Crystal, Space group, Method, Remark, Energy of mixing from LiLuTe2 and AgLuTe2 in the P-3m1 structure [meV/atom]
Lu2AgLiTe4, P2/m, SCAN, doubtful: it includes the strain energy of another functional's geometry, 1.564